AlPd₆Nb (space group P4/mmm)
functional: r2SCAN
incompressibility: 198 GPa

InBa₃Sb₂O₉ (space group P3̄m1)
functional: r2SCAN
incompressibility: 144 GPa

Y4Mg2C (space group Cmmm)
functional: r2SCAN
incompressibility: 56 GPa

Al₂ScB₂₈ (space group P1)
functional: r2SCAN
incompressibility: 194 GPa

Al₅Sr₄ (space group P6₃/mmc)
functional: r2SCAN
incompressibility: 37 GPa

Sc3Zn11 (space group Immm)
functional: r2SCAN
incompressibility: 92 GPa

La5MgAg4 (space group P4/mmm)
functional: r2SCAN
incompressibility: 49 GPa

Ir₂Mg₃La₄ (space group P2/m)
functional: r2SCAN
incompressibility: 42 GPa